Computed values

r2SCAN gives ClCs<sub>2</sub>I<sub>3</sub>Sr [Immm] a mean electron mass of 0.36 electron masses. LDA gives B<sub>6</sub>CaO<sub>12</sub>Pb<sub>2</sub> [R-3] (-2.25% (0001) biaxial strain) a mean electron mass of 2.20 electron masses. HSE06 predicts that Li5PO5 [C2/m] has a mean electron mass of 0.79 electron masses. r2SCAN gives CaO<sub>6</sub>Pd<sub>2</sub>Sr [Amm2] (ε_[010] = -0.8%, uniaxial) (remark: doubtful) a mean electron mass of 1.20 electron masses. SCAN+rVV10 predicts that AgTaO<sub>3</sub> (silver tantalate) [Pm-3m] (fixed KTaO<sub>3</sub> cell) has a mean electron mass of 0.35 electron masses. r2SCAN+D3(BJ) gives C<sub>4</sub>H<sub>6</sub>N<sub>2</sub>Se<sub>2</sub>Ge [Pmmn] (remark: doubtful) a mean electron mass of 1.14 electron masses. r2SCAN predicts that stillwellite-type calcium borophosphate has a mean electron mass of 0.52 electron masses. rVV10 predicts that ZrPtS4 [P2/m] (-0.5% uniaxial strain along [001]) has a mean electron mass of 0.43 electron masses.